DFT results

compound, symmetry, system, method, remark, result, lab value
(100)-oriented Cu1 P1 Si1 Zr1 surface, "P4/nmm, #129", film 3.6 angstroms in thickness, DFT (r2SCAN), -, DOS near EF (about ±0.2 eV) 0.340 states/eV per atom, -
(11-20)-oriented Al1 B1 N2 surface, "R3m, #160", film 4.3 angstroms in thickness, rSCAN, doubtful: it includes the strain energy of another functional's geometry, surface energy γ 1.8 J/m2, -
Hf1 Mo1 Si1, "Pnma, #62", -, DFT (PBEsol), -, enthalpy of formation -0.7 eV atom⁻¹, -
(001)-oriented Co3 Pd2 surface, "C2/m, #12", film 12.3 angstroms in thickness, SevenNet-0 (machine-learned potential), -, surface energy γ 1.7 J/m2, -
As1 I1 Mg2, "R3m, #160", "neutral As vacancy, 28-site supercell, all Δμ = 0 relative to the elemental phases", LAK, doubtful: it includes the strain energy of another functional's geometry, formation energy E_f 3.1 eV, -
rutile MgF2, P42/mnm, "neutral Mg vacancy, 24-atom cell, Mg-rich", PET-OMat-S (machine-learned potential), -, formation energy E_f 12.6 eV, -
TiO2(B), C2/m, "(100) surface, 11.7 Å film", DFT (PBEsol), -, valence band maximum below the vacuum level 7.5 eV, TiO2 (phase not stated): ionisation energy = 7.3 eV
cubic aluminium antimonide, -, "Ga replacing Al, 1 in every 16 substituted", DFT (PBEsol), -, substitution energy 0.0 eV, -
B1 Nb1 S4, "I41/amd, #141", -, MACE-MPA-0 (machine-learned potential), -, K0 97 GPa, -
Hf2 O8 Ti1 Zr1, "Pm, #6", "neutral Ti antisite on the Hf site (site 2 of 2), 24 atoms/cell", DFT (PBEsol), -, mean outward NN displacement Δr around the defect -0.042 angstrom; maximum host-atom displacement Δr_max 0.144 angstrom, -
ordered W0.5Mo0.5O2, "Cm, #8", "freestanding sheet, 2-layer slab", HSE06@PBE, -, EA 5.0 eV, -
(110)-oriented half-Heusler ScAuSn surface, -, film 4.6 angstroms in thickness, DFT-LDA, -, EA 3.7 eV, -